DFT results

At the DFT (r2SCAN) level, tetragonal Pd-Cu-In compound Pd2CuIn3 in P4/mmm shows a mean atomic volume of 17.2 Å^3/atom.

According to r²SCAN+rVV10, Sr2LaSb2 in P-3m1 has a CIELAB lightness L* of 69, a CIE 1976 a* coordinate of -3, a CIE b* of 6 and a C* of 6.

According to r²SCAN+rVV10, trigonal Sb1 Se2 in P-3m1 has a 400–700 nm absorption cross section per volume of a sphere in water in the small-particle limit of 5.8 μm²/μm³ and a 700–1350 nm absorption cross section per volume of a sphere in water in the small-particle limit of 6.5 μm²/μm³.

At the DFT (r2SCAN) level, orthorhombic Y-Al compound YAl in Pbcm shows a spectral reflectance R(λ) at 450 nm of 49 %, a spectral reflectance R(λ) at 550 nm of 52 %, a spectral reflectance R(λ) at 633 nm of 55 % and a spectral reflectance R(λ) at 650 nm of 56 %.

At the r²SCAN+U level, triclinic F14 Fe3 Li9 O2 in P-1 shows a ΔE_hull of 52 meV per atom and a D_calc of 3.09 g/cm^3.

At the DFT (r2SCAN) level, rhombohedral O8 P2 Pt1 Tl1 in R-3 shows a mean atomic volume of 13.0 Å^3/atom.

At the DFT (r2SCAN) level, monoclinic Dy1 Gd1 H2 O4 in Pm shows a density of states effective mass for electrons of 0.57 mₑ, an effective density of states in the conduction band at 300 K of 1.1e+19 cm^-3, a CB1–CB2 separation within the CBM spin channel of 0.45 eV, an effective mass of holes of 1.9 mₑ, a m*_DOS,h of 2.5 mₑ and a Nv at 300 K of 9.9e+19 cm^-3.

At the hybrid DFT (HSE06) level, Ra2AcSbO6 in R-3 shows a calculated Eg (direct) of 5.15 eV, a calculated band-gap energy (incl. SOC) of 4.81 eV and a calculated lowest direct energy gap with spin–orbit effects of 5.16 eV.

At the DFT (r2SCAN) level, orthorhombic thorium cobalt carbide (Th2CoC) in Cmcm shows an imaginary part of the dielectric constant due to interband transitions at 3 eV of 13 and an imaginary part of the dielectric constant due to interband transitions at 5 eV of 8.6.

At the r²SCAN+rVV10 level, hexagonal cesium rubidium gadolinium sulfide (CsRbGd2S4) in P-6m2 shows a density of states effective mass for electrons of 1.1 mₑ, an effective density of states in the conduction band at 300 K of 2.7e+19 cm^-3, a CB1–CB2 separation within the CBM spin channel of 0.00 eV, an effective mass of holes of 1.3 mₑ, a m*_DOS,h of 3.7 mₑ and a Nv at 300 K of 1.8e+20 cm^-3.

According to r²SCAN+U, Co2InSnO6 in R3 has an average atomic basin volume of cobalt from Bader analysis of 8.4 Å3, an average atomic basin volume of indium from Bader analysis of 11.7 Å3, an average atomic basin volume of tin from Bader analysis of 10.2 Å3 and an average atomic basin volume of oxygen from Bader analysis of 11.8 Å3.

At the DFT (r2SCAN) level, rhombohedral Cl4 H3 K1 in R-3c shows a ΔE_hull of 0.0 meV per atom, a cohesive energy Ec of 2.65 eV per atom and a D_calc of 1.79 g/cm^3.

According to r²SCAN+rVV10, monoclinic C5H14N2O7Se2V in P2_1 has a dNN(N–H) of 1.05 angstrom, a dNN(H–C) of 1.09 angstrom, a dNN(H–O) of 1.59 angstrom, a dNN(V–O) of 1.60 angstrom and a dNN(O–Se) of 1.68 angstrom.

At the r²SCAN+rVV10 level, trigonal Br2 Ca2 Se1 in P-3m1 shows a Vzz at the Br nucleus of -1.81 ×10²¹ V/m², a Br quadrupolar asymmetry parameter ηQ of 0.00, an absolute value of the nuclear quadrupole coupling constant of bromine of 13.5 MHz and a highest ν_NQR(Br) of 6.76 MHz.

According to DFT (r2SCAN), Rb2Pb2O3 in I213 has a formation energy from the elements of -1.40 eV per atom.

At the r²SCAN+U level, tetragonal K2 Ni1 O10 P2 W1 in P4_12_12 shows a conduction-band effective mass of 7.60 mₑ.